Compound, System, Functional, Result
transition state of the gas-phase oxidative addition Rh(acac)(cod) + SiH2Cl2 → Rh(SiH2Cl)(acac)(cod)Cl, "singlet path; acac: acetylacetonate, cod: 1,5-cyclooctadiene", ωB97X-D3(BJ), Si···Cl separation in the bond undergoing cleavage 2.18 Å; Mayer bond order (MBO) of the Si–Cl bond being broken 0.85; Rh···Si separation in the nascent bond 2.78 Å; Mayer bond order of the forming Rh-Si bond 0.20; Rh···Cl separation in the nascent bond 2.51 Å; Mayer bond order of the forming Rh-Cl bond 0.44
gas-phase silylation TS for IrCl(CO)3 + Si2Cl6 → Ir(SiCl3)(CO)3 + SiCl4, elementary reaction 1 of 2 in the spin-singlet route, ωB97X-D3(BJ), silicon–chlorine distance for the bond that the reaction forms 3.40 Å; bond order (Mayer) of the Si–Cl bond formed on going from reactants to products 0.03
reactant complex of the gas-phase ligand exchange Ni(tmeda)Cl2 + SiH(CH3)3 → NiH(tmeda)Cl + SiCl(CH3)3, triplet; tmeda: tetramethylethylenediamine, ωB97X-D3(BJ), silicon–chlorine distance for the bond that the reaction forms 3.55 Å; bond order (Mayer) of the Si–Cl bond formed on going from reactants to products 0.02
gas-phase formation of Ni(SiCl3)Cl and SiCl4 from NiCl2 and Si2Cl6 by silylation, -, ωB97X-D3(BJ), r(Si–Cl) for the bond formed in the second product 2.02 Å; Mayer bond order of the new Si-Cl bond in the second product 1.25; q_Hirshfeld(Si) in product 2 0.34 e